Calculated properties

We ran DFT (r2SCAN) on Lu2NbO5(OH) (P-1) (no spin) and found that its calculated least direct gap is 3.95 eV.
We ran hybrid DFT (HSE06) on vysotskite (PdS) (P42/m) and found that its calculated least direct gap is 1.06 eV. Experiment gives it a band gap of 1.6 eV (approximate, n-type).
We ran hybrid DFT (HSE06) on YKrCl3 (Pm-3m) and found that its calculated least direct gap is 5.54 eV.
When ScAlCO (P63mc) is calculated with hybrid DFT (HSE06), the calculated least direct gap is 3.46 eV.